First-principles data

[r²SCAN ΔSCF on r²SCAN+rVV10 geometries] fluorinated monoclinic HfO2(-111), with 18.3 F per nm², N atom (bonded to 2 C and Zr, and to Hf of the surface) of intact adsorbed ZrCp(NMe2)3, coverage 0.76 per nm² (remark: its lab check passed, but had no case like this; the surface is metastable, as it has a lower form; partly dissociated, with a bond stretched by over 18%; a bond of the surface opens): N 1s binding energy (referenced to the vacuum level of the adsorbate-free surface, calibrated to one measured line) = 405.41 eV
[HSE06 ΔSCF on r²SCAN+rVV10 geometries] α-cristobalite-type SiO2(101) with a surface NH2 concentration of 4.9 × 10¹⁸ m⁻², surface N atom (bonded to 2 H and Si, and to Al of the adsorbate; donating an H bond to N; 0.3 Å below the adsorbate-free surface's top heavy atom) beside the adsorbed product of the step N-H* + AlMe2(OiPr) → N-AlMe(OiPr)* + CH4, θ = 0.61 nm⁻² (remark: its lab check passed, but had no case like this; one of several forms of this termination; the surface is metastable, as it has a lower form; the product may have lower forms): N 1s binding energy (referenced to the vacuum level of the adsorbate-free surface, calibrated to one measured line) = 404.46 eV
[PBEsol ΔSCF on r²SCAN+rVV10 geometries] clean β-Si3N4(10-10) slab, N atom (in C6H17HfN3; bonded to 2 C and Hf; one of 2 alike) of reacted Hf(NMe2)4 (split into C6H17HfN3 (on N and Si), H (on N) and C2H6N (on Si)), θ = 0.76 nm⁻² (remark: its lab check passed, but had no case like this; other products may be lower): N 1s binding energy (referenced to the vacuum level of the adsorbate-free surface, calibrated to one measured line) = 404.08 eV, N 1s binding energy shift relative to the substrate peak = 0.42 eV